Mg3Ru2PtSn3 (10-10) (space group P-62m), t_film = 12.9 Å by PBEsol => surface energy 1.2 J/m2
PtAl3 (space group Pnma), (100) surface, 3.4 Å film by LDA (remark: doubtful: it includes the strain energy of another functional's geometry) => surface energy 1.3 J/m2
PdSnSe2 (11-20) (space group R-3m), t_film = 7.9 Å by rVV10 (remark: doubtful: it includes the strain energy of another functional's geometry) => surface energy 0.6 J/m2
ScBi3S6 (010) (space group P21/m), t_film = 7.7 Å by PET-OMAD-S+D3(BJ) (machine-learned potential) => surface energy 0.7 J/m2
Y2ScRh3 (101) (space group P4/mmm), t_film = 9.4 Å by MS1 (remark: doubtful: it includes the strain energy of another functional's geometry) => surface energy 1.9 J/m2
BaNi2SnSb (100) (space group P4/nmm), t_film = 4.5 Å by HSE06 (remark: doubtful: it includes the strain energy of another functional's geometry) => surface energy 0.7 J/m2
NbPd7 (100) (space group I4/mmm), t_film = 9.8 Å by PET-MAD-S 1.6 (machine-learned potential) => surface energy 1.9 J/m2
IrIn2 (101) (space group I4/mcm), t_film = 4.3 Å by HSE06 (remark: doubtful: it includes the strain energy of another functional's geometry) => surface energy 0.9 J/m2
MgHg2Te3 (010) (space group Cc), t_film = 13.7 Å by HISS (remark: doubtful: it includes the strain energy of another functional's geometry) => surface energy 0.3 J/m2
RhTeS2 (11-20) (space group R-3m), t_film = 5.3 Å by HSE06 (remark: doubtful: it includes the strain energy of another functional's geometry) => surface energy 0.7 J/m2
Ag3Zn3Al2 (010) (space group C2/m), t_film = 11.4 Å by r²SCAN => surface energy 0.8 J/m2
FeCoPdNi (space group P4mm), (110) surface, 7.2 Å film by r²SCAN (remark: doubtful: it includes the strain energy of another functional's geometry) => surface energy 1.9 J/m2
Sr2Si (space group Pnma), (110) surface, 8.6 Å film by PBEsol => surface energy 0.6 J/m2
cesium tetrabromogallate (100) (space group Pnma), t_film = 12.2 Å by PBEsol => surface energy 0.1 J/m2
Ru6Pt (space group R-3m), (11-20) surface, 6.7 Å film by optB88-vdW (remark: doubtful: it includes the strain energy of another functional's geometry) => surface energy 2.9 J/m2
Sc2ZnGa (110) (space group Fm-3m), t_film = 9.3 Å by r²SCAN => surface energy 1.4 J/m2